Formula, Symmetry, Method, Result
KBaOsO4, #107, r²SCAN, in-plane electron effective mass m*_ab 0.56 m0
LiBa2AlS4, #11, r2SCAN+rVV10, electron effective mass along c 0.35 m0; conduction-band effective mass along the bc-plane normal 0.52 m0; electron effective mass along the b axis 0.86 m0
Sr2MnCl6, #14, r2SCAN+U+rVV10, electron effective mass along the b axis 2.9 m0; m_e*[100] 3.4 m0; electron effective mass perpendicular to the ab plane 25 m0
PdPaBr6, #12, r2SCAN+rVV10, electron effective mass along c 0.54 m0; electron effective mass along the b axis 30 m0
RbLaGe2Cl8, #2, r2SCAN+rVV10, electron effective mass m_e* at 14° from the (001) normal 1.4 m0; electron effective mass m_e* (19° off the b-axis) 4.8 m0; effective electron mass at 23° to the a direction 12 m0
Sr2RuSbO6, #14, r²SCAN, electron mass 10° off the c-axis 2.9 m0; electron effective mass along the b axis 9.7 m0; conduction-band effective mass 10° off the bc-plane normal 10 m0
NaNdGa4Se8, Fddd, r2SCAN+rVV10, electron effective mass along the b axis 0.46 m0; m_e*[100] 0.52 m0; electron effective mass along c 1.2 m0
CsGeBrF2, #11, r2SCAN+rVV10, m_e*[100] 0.30 m0; electron effective mass along the b axis 9.6 m0
MnCmO3, #62, r2SCAN+U, electron effective mass along the b axis 0.53 m0; m_e*[100] 3.6 m0; electron effective mass along c 4.4 m0
C3H8NO5P, #14, r2SCAN+rVV10, electron effective mass along c 4.7 m0; electron effective mass along the b axis 16 m0
ScAlSe3, Ama2, r2SCAN+rVV10, m_e*[100] 0.36 m0; electron effective mass along c 3.4 m0
RaHf(AsO4)2, #12, r²SCAN, electron effective mass along the b axis 0.43 m0; m_e*[100] 0.48 m0; electron effective mass perpendicular to the ab plane 0.53 m0
Rb3Y3SnS8, #166, r2SCAN+rVV10, in-plane electron effective mass m*_ab 0.28 m0; electron effective mass along c 1.5 m0
lithium tetrahydroberyllate, #14, r²SCAN, effective electron mass at 23° to the a direction 0.46 m0; electron effective mass along the b axis 0.79 m0; m_e* at 16° from [101] 1.2 m0
Cu2CdSnSeS3, #8, r²SCAN, electron effective mass perpendicular to the ab plane 0.075 m0; m_e*[100] 0.092 m0; electron effective mass along the b axis 0.097 m0
AgBSe2, #122, r²SCAN, in-plane electron effective mass m*_ab 0.31 m0; electron effective mass along c 0.25 m0